Within HSE06+D3(BJ), V₄Se₃S₅ (Cm) is found to have a net spin moment of 0.36 μB/atom. Within r²SCAN, a neutral N vacancy defect in Hf₅TaC₄N₂ (P-3m1) (36-atom supercell) is found to have a mean density of states in a window of roughly ±0.4 eV centred on EF of 0.176 states/eV per atom. Within PBEsol, CoNiCu₅ (C2/c) is found to have a net spin moment of 0.24 μB/atom. Within MEAM (force field), VPd₂(100) (Immm) (thickness t = 12.1 Å) is found to have a γ_surf of 2.23 J/m2. Within PBEsol, a Lu dopant on a Gd site in C15 GdIr₂ (substituted fraction x = 1/8) is found to have a substitution energy E_sub of 0.03 eV. Within BEEF-vdW, Ba₃NiO₄ (R-3c) is found to have a maximum spin magnetic moment on a single atom of 1.267 Bohr magnetons. An Ir dopant on a Fe site in L12 FePd₃ (Pm-3m) (substituted fraction x = 1/8) was studied in PBEsol+DMFT, where its largest screened d-shell local moment in the paramagnetic phase equals 3.031 Bohr magnetons and its maximum instantaneous local moment of a d shell equals 3.127 Bohr magnetons. Within r²SCAN, In₄PAs₃(10-10) (R-3m) (thickness t = 3.4 Å) (remark: doubtful: it includes the strain energy of another functional's geometry) is found to have a γ_surf of 0.56 J/m2. Within TASK, a neutral Mg vacancy defect in MgBe₂N₂ (P-3m1) (45-atom supercell) (remark: doubtful: the moment doesn't fit the electron count, so bands are partly filled on this k-mesh) is found to have a net spin magnetic moment per cell of 0.667 Bohr magnetons and a maximum spin magnetic moment on a single atom of 0.019 Bohr magnetons. Within LDA, the (110) surface of CuAl5 (Pmmm) (11.2 Å film) is found to have an E_vac − EF of 4.29 eV. Within PBEsol, a neutral La vacancy defect in LaFe (P6₃/mmc) (32-atom supercell) is found to have a mean density of states in a window of roughly ±0.4 eV centred on EF of 1.266 states/eV per atom, a spin polarization near the Fermi level of -5.07 %, a net spin magnetic moment per cell of 17.49 Bohr magnetons and a maximum spin magnetic moment on a single atom of 1.326 Bohr magnetons. Within PBEsol+SOC, a (001)-oriented film of BaSr (thickness of about 10 Å, with substitution of the outermost Sr by Eu) is found to have a net spin moment of 1.83 μB/atom.